DFT results

Formula	System	Theory	Remark	Result
the aqueous equilibrium [Ce(C6H4O2)(H2O)6]⁺ + C6H4O2²⁻ ⇌ [Ce(C6H4O2)2(H2O)4]⁻ + 2 H2O	ligand, in any protonation state: catecholate	ωB97M-V/SMD//B3LYP-D4 with 12 explicit outer waters	this method missed its lab check; the method's mean absolute error on like measurements is 2.5 log units	log10 of the binding constant at 25 °C 7.9; standard Gibbs energy of reaction at 25 °C -44.9 kJ/mol
aqueous binding of C₇H₃NO₄²⁻ to [Co(H₂O)₆]²⁺ yielding [Co(C₇H₃NO₄)(H₂O)₃] + 3 H₂O	ligand, in any protonation state: dipicolinate	LC-ωPBE-D3(BJ)/SMD//B3LYP-D4 with no outer waters	the same calculation in ωB97M-V/SMD missed its lab check; the method's mean absolute error on like measurements is 10.4 log units	log10 of the binding constant at 25 °C 20.9
uptake of C₃H₂O₄²⁻ by [Al(C₃H₂O₄)₂(H₂O)₂]⁻ in aqueous solution, yielding [Al(C₃H₂O₄)₃]³⁻ + 2 H₂O	ligand, in any protonation state: malonate	PBE0-D3(BJ)/SMD//B3LYP-D4 with no outer waters	the same calculation in ωB97M-V/SMD missed its lab check; the method's mean absolute error on like measurements is 10.0 log units	log10 of the binding constant at 25 °C 12.4
complexation reaction [Rh(H₂O)₆]³⁺ + C₂H₈N₂ = [Rh(C₂H₈N₂)(H₂O)₄]³⁺ + 2 H₂O in water	ligand, in any protonation state: ethylenediamine	ωB97M-V/C-PCM//B3LYP-D4 with no outer waters	the same calculation in ωB97M-V/SMD missed its lab check	log10 of the binding constant at 25 °C 38.5